Computed values

## AlAsSe (space group P2_1/m)
rev-vdW-DF2 results
compression modulus: 21 GPa

## Rh2NbZr2 (space group Immm), in the Zr2NbCo2 lattice
PET-OMat-S (machine-learned potential) results
compression modulus: 251 GPa

## C15 Ni2La
MACE-MPA-0 (machine-learned potential) results
compression modulus: 101 GPa

## AlCuCo (space group I4mm)
PET-OMat-S (machine-learned potential) results
compression modulus: 152 GPa

## AlRh4Nb (space group F-43m), in the NbCo4Al lattice
r2SCAN results
compression modulus: 636 GPa

## Li2TeBr6 (space group R-3)
MACE-MPA-0+D3(BJ) (machine-learned potential) results
compression modulus: 18 GPa

## W3Ta2TiAl2 (space group Pm)
PET-OMat-S (machine-learned potential) results
compression modulus: 192 GPa

## Ti2CdI4 (space group C2/m)
SOGGA results
compression modulus: 16 GPa

## Pt3V (space group P6_3/mmc)
HSE06 results
remark: doubtful: the run may have ended in a false, metastable or unconverged electronic or spin state
compression modulus: 213 GPa

## MgBaSbH (space group P4/nmm)
HSE06 results
compression modulus: 32 GPa

## ordered Mg0.5Zn0.5S0.5Te0.25Se0.25 (space group Pm)
PET-OMat-S (machine-learned potential) results
compression modulus: 50 GPa

## MnScSi (space group P4/nmm)
PBEsol results
compression modulus: 120 GPa

## AlLiPdSc (space group I-4m2)
PBEsol results
compression modulus: 98 GPa

## AgBr3 (space group R-3m)
PET-OMat-S (machine-learned potential) results
compression modulus: 22 GPa

## SnNiMn (space group F-43m)
PBEsol results
compression modulus: 111 GPa

## Mn2SnSe4 (space group I-42m), on the lattice of Mn2GeSe4
PBEsol results
compression modulus: 36 GPa